Computed values

formula; case; functional; Ek of NH normal to the surface (t = 91.62 fs) [eV]
initially bare β-Si3N4(10-10), then modified (added HF: 0.8 per nm²); recoil ejection of NH from the surface, kick along the outward normal to the group NH as a whole, which has 2 N-Si bonds to the surface and whose N lies 2.06 Å below the highest atom, 1.32 nm² cell at 0 K, one trajectory after a recoil of 9.198 eV; r2SCAN molecular dynamics; 0.45